{"formula": "Ba₃Ga₂WO₉", "sg": "P3̄m1", "xc": "r²SCAN", "formation enthalpy [eV/atom]": -2.7}
{"formula": "HfV₂Al₄", "sg": "I4/mmm", "xc": "HSE03+SOC", "remark": "without LO-TO splitting", "maximum zone-center phonon frequency (no LO-TO splitting) [cm^-1]": 417}
{"formula": "Li₂AgAsS₄", "sg": "I4̄2m", "xc": "MACE-MPA-0 (machine-learned potential)", "formation enthalpy [eV/atom]": -0.6}
{"formula": "Li₃LuBr₆", "sg": "R3", "xc": "r²SCAN", "formation enthalpy [eV/atom]": -2.0}
{"formula": "KAuH₂", "sg": "R3̄m", "xc": "r²SCAN", "electron effective mass m* [m_0]": 0.54}
{"formula": "Na3AgBr3I", "sg": "Pm-3m", "xc": "r²SCAN", "frequency of the highest optical mode at Γ in the computed cell [cm^-1]": 203.5}
{"formula": "BAl2As2Sb", "sg": "Pm", "xc": "MACE-MPA-0 (machine-learned potential)", "arithmetic mean of the Voigt and Reuss shear moduli [GPa]": 33.13, "Young's modulus E in the Hill approximation [GPa]": 86.94, "ν (Hill average)": 0.312, "empirical-model Hv [GPa]": 5.003, "longitudinal wave speed c_L in a polycrystal [km s⁻¹]": 5.318, "S-wave velocity of the polycrystalline material [km s⁻¹]": 2.780}
{"formula": "LiBaBi", "sg": "P6₃/mmc", "xc": "r²SCAN", "hole eff. mass (directional harmonic avg.) [m_0]": 0.204}